## Mn2HgTe3 [I-4m2], spins ferromagnetic
DFT-PBE results
highest spin moment of any atom: 4.231 Bohr magnetons

## HfNbZrTiO8 [I-4], under biaxial strain of +3.6% in the (001) plane
DFT-PBE results
highest spin moment of any atom: 0.450 Bohr magnetons
mean biaxial stress (tension positive): 13.71 GPa